When HfSnSe4 in P2/m is calculated with r²SCAN (remark: doubtful: it includes the strain energy of another functional's geometry), the alloy formation enthalpy from the P3̄m1 parent compounds SnSe₂ and HfSe₂ is 55.10 meV/atom.